Calculated properties

SrGe2O5 (Cmce) | r²SCAN | modulus of rigidity: 67 GPa | Young's modulus: 169 GPa
GdCrF6 (R-3) | r²SCAN+U | modulus of rigidity: 20 GPa | Young's modulus: 37 GPa
Gd2 O15 W4 (P-1) | r²SCAN+U+rVV10 | modulus of rigidity: 33 GPa | Young's modulus: 86 GPa
rock-salt LuS (Fm-3m) | r²SCAN | modulus of rigidity: 48.9 GPa | Young's modulus: 128 GPa